{"formula": "bare rutile TiO2(110)", "case": "ordered monolayer of the phosphonic acid C12H27O3P (R-PO(OH)2 → RPO3H* + H*, R = dodecyl, H* on a surface anion)", "xc": "BEEF-vdW on rev-vdW-DF2 geometries", "remark": "not checked against measurements; sensitive to the slab's thickness; a small difference, which magnifies errors; at one density or more, protons moved, so the layer isn't quite the equation's product", "ΔE per added molecule (2.61 → 3.49 molecules/nm², ΔE < 0 favorable) [eV]": -1.9}
{"formula": "C diffusion into the Ni/Si-terminated NiSi(111) surface", "case": "axes b < a < c, 1.3 C atoms/nm², from its most stable site on the surface to that up to 2.15 Å deep", "xc": "BEEF-vdW + harmonic transition-state theory on rescaled rev-vdW-DF2 geometries and vibrations", "remark": "not checked against measurements; the saddle leads to a state with a displaced host atom", "log₁₀ rate constant (s⁻¹) at 200 °C": -5.5, "log₁₀ rate constant (s⁻¹) at 300 °C": -2.2, "log₁₀ rate constant (s⁻¹) at 400 °C": 0.1}
{"formula": "the aqueous cleavage of the Ga-As bond of Ga(OH)2(H2O)-AsH2 (a cluster model of GaAs) by acid hydrolysis with H3O⁺", "case": "no further explicit waters, etchant at 1 mol/L, hydrolysis", "xc": "DLPNO-CCSD(T)/CBS//B3LYP-D4 plus ωB97M-V/SMD solvation", "remark": "this method missed its lab check; the change with temperature is unreliable; the metal has fewer neighbors than in many solids, so may react far more easily than its film; the metal may hold too few waters; with so few waters the separated reactants lie too high, so the etchant seems too reactive; ωB97M-V's barriers on metals are below measured ones", "common logarithm of the transition-state theory (TST) rate per bond per second in 1 molar etchant at 80 °C": 0.4, "common logarithm of the transition-state theory (TST) rate per bond per second in 1 molar etchant at 160 °C": 2.8}
{"formula": "isolated slab with 8 metal-atom layers built from bulk P42/nmc ZrO2 in the (100) orientation", "case": "orientation given for a 3.6 × 3.6 × 5.2 Å bulk cell, each surface carrying 1 adsorbed HCl per 37 Å²", "xc": "r2SCAN+rVV10", "remark": "not checked against measurements", "effective coordination number (ECoN) of cation layer 1, counted from the surface (average of the two surfaces)": 5.8, "effective coordination number (ECoN) of cation layer 2, counted from the surface (average of the two surfaces)": 6.9, "effective coordination number (ECoN) of cation layer 3, counted from the surface (average of the two surfaces)": 6.45, "effective coordination number (ECoN) of cation layer 4, counted from the surface (average of the two surfaces)": 6.6}